Computed values

clean (100) surface of TiN, reaction MoO2Cl2 → MoO2Cl* + Cl* at a full inhibitor layer of 1,2,4-triazole (bound by triazole → C2H2N3* + ½ H2; 5.6 per nm²), less one molecule per cell,, supercell area 1.78 nm², p_gas = 10 Pa
functional: transition-state theory on rev-vdW-DF2//r2SCAN+rVV10
remark: not checked against measurements; its electronic state is in doubt; the product can fall back, so it assumes a further step that takes 1 s; with estimated vibrations
log10 of the net rate per site in s⁻¹ at 250 °C, ignoring competing reactions: 0.5
log10 of the net rate per site in s⁻¹ at 400 °C, ignoring competing reactions: -2.8
log10 of the net rate per site in s⁻¹ at 550 °C, ignoring competing reactions: -4.9

methylated amorphous SiO₂ with 2.8 Si-CH₃/nm² and 1.4 OH/nm² (model of SiOCH), reaction O-H* + HfCl4 → O-HfCl3* + HCl at a full inhibitor layer of acetic acid (bound by AcOH + OH* → C2H3O2* + H2O; 0.7 per nm²), supercell area 1.45 nm², p_gas = 10 Pa
functional: transition-state theory on optB88-vdW//r2SCAN+rVV10
remark: not checked against measurements; one patch of a glass that a learned potential made; the slab may have a lower form; with estimated vibrations
log10 of the net rate per site in s⁻¹ at 150 °C, ignoring competing reactions: -1.4
log10 of the net rate per site in s⁻¹ at 250 °C, ignoring competing reactions: -0.9
log10 of the net rate per site in s⁻¹ at 350 °C, ignoring competing reactions: -0.7

a-Ta₂O₅ with a surface OH coverage of 4.7 per nm², reaction O-H* + MoOCl4 → O-MoCl4(OH)*, supercell area 1.27 nm², p_gas = 10 Pa
functional: transition-state theory on HSE06-D3(BJ)//r2SCAN+rVV10
remark: r2SCAN+rVV10 missed its lab check on sticking probabilities; includes a surface proton's move; one patch of a glass that a learned potential made; the product can fall back, so it assumes a further step that takes 1 s; the slab has a lower form; with estimated vibrations
log10 of the net rate per site in s⁻¹ at 150 °C, ignoring competing reactions: -8.4
log10 of the net rate per site in s⁻¹ at 250 °C, ignoring competing reactions: -6.9
log10 of the net rate per site in s⁻¹ at 350 °C, ignoring competing reactions: -6.0
log10 of the net rate per site in s⁻¹ at 450 °C, ignoring competing reactions: -6.4

clean W(110), reaction Hf(NEtMe)4 → C12H31HfN4* + H* (by C-H scission; Hf(NEtMe)4 = tetrakis(ethylmethylamido)hafnium) at a full inhibitor layer of butanal (bound by butanal → C4H7O* + ½ H2; 4.0 per nm²), less one molecule per cell,, supercell area 1.48 nm², p_gas = 10 Pa
functional: transition-state theory on rev-vdW-DF2//r2SCAN+rVV10
remark: not checked against measurements; a product has no bond to the surface, and might desorb; assumes that the H is carried off; with estimated vibrations
log10 of the net rate per site in s⁻¹ at 150 °C, ignoring competing reactions: -4.6
log10 of the net rate per site in s⁻¹ at 250 °C, ignoring competing reactions: -5.2
log10 of the net rate per site in s⁻¹ at 350 °C, ignoring competing reactions: -5.5

clean Ru(0001), reaction Hf(NEtMe)4 → C12H31HfN4* + H* (by C-H scission; Hf(NEtMe)4 = tetrakis(ethylmethylamido)hafnium) at a full inhibitor layer of (dimethylamino)trimethylsilane (bound by SiMe3(NMe2) → SiC5H14N* + ½ H2; 1.9 per nm²), supercell area 1.57 nm², p_gas = 10 Pa
functional: transition-state theory on rev-vdW-DF2//r2SCAN+rVV10
remark: not checked against measurements; an unconfirmed saddle; assumes that the H is carried off; the inhibitors move aside, over an unknown barrier; with estimated vibrations
log10 of the net rate per site in s⁻¹ at 150 °C, ignoring competing reactions: -8.3
log10 of the net rate per site in s⁻¹ at 250 °C, ignoring competing reactions: -8.0
log10 of the net rate per site in s⁻¹ at 350 °C, ignoring competing reactions: -7.8

amorphous Si₃N₄ film surface with NH₂ and NH site densities of 4.3 and 4.3 nm⁻², respectively, reaction N-H* + HfI4 → N-HfI3* + HI at a full inhibitor layer of acetic acid (bound by AcOH + NH2* → C2H3O2* + NH3; 4.3 per nm²), less one molecule per cell,, supercell area 1.16 nm², p_gas = 10 Pa
functional: transition-state theory on ωB97M-V//r2SCAN+rVV10
remark: not checked against measurements; its edge-sharing tetrahedra may be unusually reactive; one patch of a glass that a learned potential made; the slab has a lower form; with estimated vibrations
log10 of the net rate per site in s⁻¹ at 150 °C, ignoring competing reactions: -8.5
log10 of the net rate per site in s⁻¹ at 250 °C, ignoring competing reactions: -4.3
log10 of the net rate per site in s⁻¹ at 350 °C, ignoring competing reactions: -1.5

clean Mo(110), reaction [C4H10O3P]* + Mo(cht)(CO)3 → [C4H10O3P]Mo(cht)(CO)2* + CO (Mo(cht)(CO)3 = tricarbonyl(cycloheptatriene)molybdenum) at a full inhibitor layer of butylphosphonic acid (bound by BuPO3H2 → PC4H10O3* + ½ H2; 5.9 per nm²), less one molecule per cell,, supercell area 1.54 nm², p_gas = 10 Pa
functional: transition-state theory on r2SCAN+rVV10
remark: not checked against measurements; a structure isn't fully relaxed; from a constrained structure, not a true saddle; the final products' energy is unknown; the reference layer relaxed to a lower form; with estimated vibrations
log10 of the net rate per site in s⁻¹ at 150 °C, ignoring competing reactions: -55.3
log10 of the net rate per site in s⁻¹ at 250 °C, ignoring competing reactions: -45.6
log10 of the net rate per site in s⁻¹ at 350 °C, ignoring competing reactions: -38.9

clean (010) surface of orthorhombic NiSi (Pnma, b < a and b < c), reaction MoCl5 → MoCl4* + Cl* at a full inhibitor layer of (dimethylamino)trimethylsilane (bound by SiMe3(NMe2) → SiC5H14N* + ½ H2; 0.9 per nm²), supercell area 1.13 nm², p_gas = 10 Pa
functional: transition-state theory on rev-vdW-DF2//r2SCAN+rVV10
remark: not checked against measurements; an unconfirmed saddle; other bonds change too; the slab has a lower form; with estimated vibrations
log10 of the net rate per site in s⁻¹ at 250 °C, ignoring competing reactions: 4.1
log10 of the net rate per site in s⁻¹ at 400 °C, ignoring competing reactions: 4.1
log10 of the net rate per site in s⁻¹ at 550 °C, ignoring competing reactions: 4.0

a-Al₂O₃ with a surface OH coverage of 7.2 per nm², reaction Mo(CO)6 → Mo(CO)5* + CO at a full inhibitor layer of butyltrihydroxysilane (bound by Si(nBu)(OH)3 + OH* → SiC4H11O3* + H2O; 3.6 per nm²), less one molecule per cell,, supercell area 1.11 nm², p_gas = 10 Pa
functional: transition-state theory on r2SCAN+rVV10
remark: not checked against measurements; one patch of a glass that a learned potential made; the slab has a lower form; with estimated vibrations
log10 of the net rate per site in s⁻¹ at 150 °C, ignoring competing reactions: -21.0
log10 of the net rate per site in s⁻¹ at 250 °C, ignoring competing reactions: -17.0
log10 of the net rate per site in s⁻¹ at 350 °C, ignoring competing reactions: -14.2

a-HfO₂ with a surface OH coverage of 6.7 per nm², reaction O-H* + HfCp(NMe2)3 → O-Hf(C5H5)(NMe2)2* + HNMe2 (HfCp(NMe2)3 = (cyclopentadienyl)tris(dimethylamido)hafnium) at a full inhibitor layer of iodoethane (bound by EtI → C2H5* + I*; 1.7 per nm²), supercell area 1.19 nm², p_gas = 10 Pa
functional: transition-state theory on HSE06-D3(BJ)//r2SCAN+rVV10
remark: not checked against measurements; a spectator ligand has slipped on or left its metal; from a constrained structure, not a true saddle; one patch of a glass that a learned potential made; with estimated vibrations
log10 of the net rate per site in s⁻¹ at 150 °C, ignoring competing reactions: -3.6
log10 of the net rate per site in s⁻¹ at 250 °C, ignoring competing reactions: -4.3
log10 of the net rate per site in s⁻¹ at 350 °C, ignoring competing reactions: -4.7

a-TiO₂ with a surface OH coverage of 4.1 per nm², reaction [C4H9S]* + Ti(NMe2)4 → NMe2* + [C4H9S]Ti(NMe2)3 (Ti(NMe2)4 = tetrakis(dimethylamido)titanium) at a full inhibitor layer of butanethiol (bound by BuSH + OH* → C4H9S* + H2O; 2.7 per nm²), supercell area 1.46 nm², p_gas = 10 Pa
functional: transition-state theory on rev-vdW-DF2//r2SCAN+rVV10
remark: not checked against measurements; in the adsorbed product the ligand only bridges to the surface; no saddle was found; one patch of a glass that a learned potential made; the products lie above the transition state; with estimated vibrations
log10 of the net rate per site in s⁻¹ at 150 °C, ignoring competing reactions: 1.1
log10 of the net rate per site in s⁻¹ at 250 °C, ignoring competing reactions: 1.6
log10 of the net rate per site in s⁻¹ at 350 °C, ignoring competing reactions: 1.3

clean Cu(111), reaction RuO4 → RuO3* + O* at a full inhibitor layer of 1-hexyne (bound by BuCCH → C6H9* + ½ H2; 6.1 per nm²), supercell area 1.48 nm², p_gas = 10 Pa
functional: transition-state theory on optB88-vdW//r2SCAN+rVV10
remark: not checked against measurements; each molecule is taken to wait as the bound ion; from a constrained structure, not a true saddle; the adsorbed precursor is ionized, so this holds only at about one per cell; the inhibitors move aside, over an unknown barrier; the rate leaves out the wait in a deeper state, so may be far too fast; the top may be a constrained point on the way into the layer; with estimated vibrations
log10 of the net rate per site in s⁻¹ at 150 °C, ignoring competing reactions: -5.1
log10 of the net rate per site in s⁻¹ at 250 °C, ignoring competing reactions: -3.7
log10 of the net rate per site in s⁻¹ at 350 °C, ignoring competing reactions: -3.1

(0001) surface of wurtzite CoO bearing 5.7 bridging OH groups per square nanometre, representing cobalt native oxide, reaction MoCl5 → MoCl4* + Cl* at a full inhibitor layer of acetic acid (bound by AcOH + OH* → C2H3O2* + H2O; 5.7 per nm²), supercell area 1.40 nm², p_gas = 10 Pa
functional: transition-state theory on rev-vdW-DF2//r2SCAN+rVV10
remark: not checked against measurements; a higher saddle may lie on the way; a surface atom is drawn up, over an unknown barrier; from a constrained structure, not a true saddle; its electronic state is in doubt; the adsorbed precursor is ionized, so this holds only at about one per cell; the constraint may raise the top; this method nearly closes the oxide's gap; with estimated vibrations
log10 of the net rate per site in s⁻¹ at 250 °C, ignoring competing reactions: -20.7
log10 of the net rate per site in s⁻¹ at 400 °C, ignoring competing reactions: -16.2
log10 of the net rate per site in s⁻¹ at 550 °C, ignoring competing reactions: -13.4

amorphous MoO₃ with an OH density of 4.1 nm⁻², as a model of native Mo oxide, reaction O-H* + MoO2Cl2 → O-MoO2Cl* + HCl at a full inhibitor layer of butylphosphonic acid (bound by BuPO3H2 + OH* → PC4H10O3* + H2O; 3.4 per nm²), less one molecule per cell,, supercell area 1.46 nm², p_gas = 10 Pa
functional: transition-state theory on ωB97M-V//r2SCAN+rVV10
remark: not checked against measurements; from a constrained structure, not a true saddle; one patch of a glass that a learned potential made; the products lie above the transition state; the reference layer relaxed to a lower form; with estimated vibrations
log10 of the net rate per site in s⁻¹ at 250 °C, ignoring competing reactions: -1.1
log10 of the net rate per site in s⁻¹ at 400 °C, ignoring competing reactions: -1.1
log10 of the net rate per site in s⁻¹ at 550 °C, ignoring competing reactions: -1.1